According to r2SCAN+rVV10, orthorhombic HgInGaTe4 (P2_12_12_1) has a volume of 33.2 Å³/atom.